Computed values

According to HSE06, an In–Zn defect pair (In_Ga–Zn_Ga) in GaN (total magnetic moment 1 μB for q = 0 and 0 μB for q = -1) (remark: such values missed their lab check) has a 1D effective phonon energy ħΩ, charge 0, 0/-1 CCD of 28 meV, a ΔE_rel at q = -1, initial geometry q = 0 of 0.45 eV, a SHR in charge state -1, from the geometry of charge state 0 of 9.5, a 1D effective phonon energy ħΩ, charge -1, 0/-1 CCD of 39 meV and an emission bandwidth at 0 K for electron capture by a center of charge 0 of 0.40 eV.
According to RPBE//rev-vdW-DF2, the decomposition of WF6* to WF5* + F* over silicon-terminated tetragonal WSi2(112) with preadsorbed hydrogen (7.2 atoms/nm²) (in-plane cell area 1.24 nm²) (remark: the layer rearranges into a higher form than its reference, and a lower one may exist; any barrier to entering the layer is left out; only an estimate, as no saddle converged) has a transition-state energy relative to the gas-phase reactant of 0.68 eV.
According to PBEsol on r2SCAN+rVV10 geometries, an anatase-based superlattice with TiO2 and HfO2 layers parallel to the (100) plane (2 and 2 cation planes in turn, stress-free, space group Pmna, the ideal anatase cell's axes) (remark: not checked against measurements; functionals give different space groups) has an average a-axis dynamical effective charge of titanium of 5.58 e, a mean Born effective charge Z*bb of Ti of 5.91 e, a mean Born effective charge Z*cc of Ti of 5.45 e, an average a-axis dynamical effective charge of hafnium of 6.22 e, a mean Born effective charge Z*bb of Hf of 5.42 e and a mean Born effective charge Z*cc of Hf of 5.05 e.
According to transition-state theory on HSE06-D3(BJ)//r2SCAN+rVV10, the reaction Al(CH3)2* → AlCH3* + CH3* (decomposition of an adsorbed fragment; the group's CH3 moves to a surface In atom that is bonded to its site, and its Al atom bonds to a surface P atom that is two bonds from its site) at two bonded surface atoms (In-CH3 and P-Al(CH3)2) on otherwise clean InP(110) surface (A = 1.47 nm² per surface cell) (remark: r2SCAN+rVV10 missed its lab check on barriers; the surface rearranged as it relaxed) has a base-10 logarithm of the rate constant (s⁻¹) at 400 °C, with the start of the path as the reference state of 7.4, a base-10 logarithm of the rate constant (s⁻¹) at 550 °C, with the start of the path as the reference state of 8.4 and a base-10 logarithm of the rate constant (s⁻¹) at 700 °C, with the start of the path as the reference state of 9.1.
At the r2SCAN+rVV10 level, the band of the Hf-Cl stretch of Cl bonded to Hf (the higher in wavenumber of 2 such; one mode per cell) at the reacting site before the step HfCl3* → HfCl2* + Cl* (earlier: HfCl4 dissociates at its bond to Cl) on clean p(2×2)-reconstructed Si(100) surface with asymmetric dimers (in-plane cell area of 1.2 nm²) shows a mean bond length ⟨r⟩ of the stretching bonds of 2.298 angstrom and a Cartesian interatomic force constant along the bond of 16.1 eV/Å².
At the r2SCAN+rVV10 on r2SCAN geometries level, brittle cleavage along a (111) sheet of Ni solutes occupying Ir lattice sites in cubic Ir in Fm-3m (1 Ni per 4 primitive in-plane unit cells (planar density 3.91 × 10¹⁴ cm⁻²), electrically neutral cell, fracture plane between layers initially 2.22 Å apart) (remark: not checked against measurements; r2SCAN probably overstates the clean faces' magnetism) shows a change in rigid work of separation per Ni atom relative to the pure crystal of 0.00 eV, a critical stress σc for rigid cleavage, estimated at the r²SCAN peak-stress opening of 44.0 GPa and a relative change in peak traction compared with the pure crystal, estimated at the r2SCAN peak opening of -2.3 %.
According to r2SCAN+rVV10, an anatase cell of 16 TiO2 units with 1 Sr and 2 Ta occupying Ti positions (lowest-energy config. found, stress σ = 0) (remark: this method missed its lab check; the rutile cell can't hold a distortion that may lower it; these methods wrongly put other TiO2 phases below rutile) has an energy relative to rutile of -5.3 meV per formula unit.
According to r2SCAN, a N–Si defect pair (N_O–Si_Zr) in baddeleyite (O2Zr) (charge -1, at a 4-fold site of O, C1 symmetry, local vibrational mode: the 3rd highest of 3, shared by the defect's Si and N) (remark: may lie within the host's longitudinal optical band) has a fraction of the mode's kinetic energy localized on the defect's Si atom of 0.32, a fraction of the mode's kinetic energy localized on the defect's N atom of 0.24, a modal KE fraction (O neighbour, 1.69 Å from defect Si) of 0.23 and a modal KE fraction (O neighbour, 1.67 Å from defect Si) of 0.04.
At the HSE06 level, a Si vacancy near the SiO2 interface on both polar faces of 4H-SiC (model 4) (4H-SiC(000-1)/SiO2, C face, interface 2, 1.3 Å inside the SiC, site coordination 4 C) (remark: one site in one model; one charge is only metastable; the defect moves or rebonds away from this site; this method missed its lab check) shows a vertical (-1 → -2) level relative to the valence band maximum of 4H-SiC of 3.79 eV, a reorganization energy in the final charge state, q = -1 → -2 of 0.28 eV, a vertical (-2 → -1) level relative to the valence band maximum of 4H-SiC of 2.66 eV, a reorganization energy in the final charge state, q = -2 → -1 of 0.85 eV and a ΔQ (-1/-2) of 1.5 amu^½ Å.
According to rev-vdW-DF2//r2SCAN+rVV10, the reaction O-SiMe2Cl* + H2O → O-SiMe2(OH)* + HCl (co-reactant's ligand exchange; following O-H* + SiMe2Cl2 → O-SiMe2Cl* + HCl; the grafted Si is bonded to one O of the surface) on OH-covered a-SiO2 with 4.1 OH sites per nm² (in-plane supercell area of 1.45 nm²) (remark: r2SCAN+rVV10 missed its lab check on barriers; one patch of a glass that a learned potential made) has a transition-state energy above the adsorbed reactants of 0.92 eV, an energy of the activated complex with the isolated reactants taken as zero of 0.44 eV and a ΔE‡_rev (adsorbed products → TS) of 0.86 eV.
According to r2SCAN, Ti interstitial at the 30° Shockley partial dislocation in cubic Ge in Fd-3m (Burgers vector 1/6⟨112⟩, line along ⟨110⟩, glide plane (111), core structure: glide set, with its core atoms paired along the line, one defect per 16.1 Å of line) has a shortest interatomic distance from Ti in the bulk crystal (charge state +1) of 2.57 angstrom, a Löwdin partial charge of Ti in the bulk for the +1 charge state of 0.62 e and a Hirshfeld-projected atomic moment of titanium in the bulk for defect charge +1 of 1.62 μ_B.
At the r2SCAN level, an O atom (bonded to 2 In and 2 Zn; 3.45 Å from the defect) at an O vacancy (charge 0; the missing O was bonded to 4 In; nearest metals In at 1.4 Å, In at 2.0 Å, In at 2.4 Å, In at 2.8 Å and Zn at 3.7 Å) in a-InZnO (In:Zn = 2:1) (remark: such values missed their lab check; a learned potential made the glass; the sign means little, as η is near 1) shows a ¹⁷O quadrupole coupling C_Q (eQV_zz/h) of -2.13 MHz and an asymmetry ηQ of the quadrupole coupling tensor of 0.91.